First-principles data

rMGGAC gives rhombohedral VSnO₂ [R-3m] a density of states within about 0.4 eV of the Fermi energy of 0.238 states/eV per atom, a spin polarization near EF of 62.56 % and a largest on-site spin moment of 1.867 μB.
TASK gives a Mn atom occupying a Co lattice site in rhombohedral CoCu₆Al [R-3m] (1 of 4 replaced) a density of states within about 0.4 eV of the Fermi energy of 0.333 states/eV per atom, a spin polarization near EF of -21.96 %, a total spin magnetic moment of the cell of 10.47 μB and a largest on-site spin moment of 4.154 μB.
HSE06 predicts that a Fe atom occupying a Ru lattice site in cubic VRu₂Ga [Fm-3m] (1 of 16 replaced) has a density of states within about 0.4 eV of the Fermi energy of 0.050 states/eV per atom.
r²SCAN gives Ga substituting for Zn in CaMgZn2Al2 [P-3m1] (1 in 12) a density of states within about 0.4 eV of the Fermi energy of 0.341 states/eV per atom.
r²SCAN gives Pb substituting for Ti in TiNb3S6 [P6322] (1 in 4) a density of states within about 0.4 eV of the Fermi energy of 0.284 states/eV per atom, a spin polarization near EF of 64.65 %, a total spin magnetic moment of the cell of 2.443 μB and a largest on-site spin moment of 0.913 μB.
PBEsol gives a Fe atom occupying a Pt lattice site in trigonal Zr₃Pt₂AuAl₃ [P31m] (1 of 6 replaced) a density of states within about 0.4 eV of the Fermi energy of 0.474 states/eV per atom.
r²SCAN gives monoclinic Li₃Ag₈ [C2/m] a density of states within about 0.4 eV of the Fermi energy of 0.266 states/eV per atom.
LDA gives B20 PtAl [P2₁3] a density of states within about 0.4 eV of the Fermi energy of 0.201 states/eV per atom.
SOGGA11 gives a neutral Sr vacancy defect (next to 1 Au, 8 Sn and 5 Sr) in monoclinic Sr₅Au₂Sn₅ [C2/m] (36-site supercell) a density of states within about 0.4 eV of the Fermi energy of 0.566 states/eV per atom.
AM05 gives monoclinic MgHf₄S₈ [C2/m] a density of states within about 0.4 eV of the Fermi energy of 0.343 states/eV per atom.
r²SCAN gives rhombohedral Ti₃VTe₆ [R-3] (remark: doubtful: the cell isn't fully relaxed) a density of states within about 0.4 eV of the Fermi energy of 0.579 states/eV per atom, a spin polarization near EF of 61.41 % and a largest on-site spin moment of 2.526 μB.
r²SCAN+SOC predicts that rhombohedral Ti₄Pt₃ [R-3] has a density of states within about 0.4 eV of the Fermi energy of 0.927 states/eV per atom.
HISS+SOC gives orthorhombic Ru₃WNi₂Cu₂Al₈ [Fmmm] a density of states within about 0.4 eV of the Fermi energy of 0.285 states/eV per atom.
r²SCAN+SOC predicts that a Co atom occupying a Pt lattice site (10-fold site) in tetragonal Pt₈Al₂₁ [I4₁/a] (1 of 16 replaced) has a density of states within about 0.4 eV of the Fermi energy of 0.200 states/eV per atom.
GAM gives a neutral Au vacancy (site 3 of 3) in AuSn3 [C2] (32-atom cell) a density of states within about 0.4 eV of the Fermi energy of 0.448 states/eV per atom.
HSE06 predicts that monoclinic Ni₈Cu₃ [C2/m] has a density of states within about 0.4 eV of the Fermi energy of 0.297 states/eV per atom, a spin polarization near EF of -27.80 % and a largest on-site spin moment of 0.905 μB.
r²SCAN gives Ge substituting for Ga in Hf6CuGa2 [P-62m] (1 in 6) a density of states within about 0.4 eV of the Fermi energy of 0.817 states/eV per atom.
r²SCAN predicts that tetragonal W₂MoAl [P4₂/mmc] has a density of states within about 0.4 eV of the Fermi energy of 0.390 states/eV per atom.
r²SCAN gives a neutral Se vacancy (site 1 of 2) in MnSe [R-3m] (24-atom cell) (remark: not the ground state) a density of states within about 0.4 eV of the Fermi energy of 0.615 states/eV per atom, a spin polarization near EF of -0.26 %, a total spin magnetic moment of the cell of 52.48 μB and a largest on-site spin moment of 4.311 μB.
LDA predicts that neutral antisite Re on the Nb sublattice (site 2 of 2) in orthorhombic Nb₂MoReSe₈ [Pmm2] (24-site supercell) has a density of states within about 0.4 eV of the Fermi energy of 0.378 states/eV per atom.
PBEsol predicts that a neutral Pt-on-P antisite in K4PtP2 [R-3m] (28-atom cell) has a density of states within about 0.4 eV of the Fermi energy of 0.703 states/eV per atom.
vdW-DF-C09 gives neutral antisite Ga on the As sublattice in trigonal Ga₄NP₂As [P3m1] (32-site supercell) a density of states within about 0.4 eV of the Fermi energy of 0.071 states/eV per atom.
HISS gives a neutral In vacancy (10-fold site) in Sr2Ag3In6 [P31m] (33-atom cell) a density of states within about 0.4 eV of the Fermi energy of 0.370 states/eV per atom.
PBEsol gives W substituting for Hf in HfCo2Ga [P63/mmc] (25% W) a density of states within about 0.4 eV of the Fermi energy of 1.060 states/eV per atom.